[HSE06] ZnInPS [R3m], (11-20) face, thickness t = 4.0 Å: electron affinity = 3.2 eV
[PBEsol] HgZn3S4 [P3m1], (11-20) surface, 9.6 Å film: electron affinity = 4.2 eV
[HSE06] perovskite CaCrO3, (0 0 1) face, thickness t = 5.2 Å (remark: not the ground state): electron affinity = 4.1 eV
[HSE06] ZnHfN2 [R-3m], (11-20) face, thickness t = 13.2 Å: electron affinity = 2.4 eV
[HISS+SOC] alpha-Na2UO4, (1 0 0) face, thickness t = 14.2 Å: electron affinity = 3.1 eV
[PBEsol] CsGaBr4 [Pnma], (0 0 1) face, thickness t = 10.0 Å: electron affinity = 3.5 eV
[TASK] K2HgCl4 [C2/m], (0 1 0) face, thickness t = 8.3 Å: electron affinity = 2.6 eV
[PBEsol+D3] BeZn2Te3, (100) thin film, roughly 8 Å in thickness, a {110} face of the cubic parent, outermost tellurium substituted with selenium: electron affinity = 3.7 eV
[GAM] Ca4BiTe2Br [I4/mmm], (1 0 0) face, thickness t = 9.4 Å: electron affinity = 2.6 eV
[PBEsol] In2Ga3N3As2 [Cm], (0 1 0) face, thickness t = 3.6 Å: electron affinity = 3.6 eV
[r2SCAN] AuCoS2 [R-3m], (11-20) surface, 10.0 Å film: electron affinity = 5.3 eV
[HISS] RhTeBr [P3m1], 2D sheet, 1-layer-thick film (remark: doubtful): electron affinity = 3.8 eV
[HSE06] AmOCl [P4/nmm], (1 0 1) face, thickness t = 6.8 Å (remark: doubtful): electron affinity = 2.0 eV
[r2SCAN] Ge4Se3Te [P21/m], sheet, 2 layers: electron affinity = 3.5 eV
[LDA] Ge5SSe3Te [R3m], (11-20) surface, 4.0 Å film: electron affinity = 4.2 eV
[HSEsol] GaPbIO6 [P312], (11-20) face, thickness t = 5.2 Å: electron affinity = 3.7 eV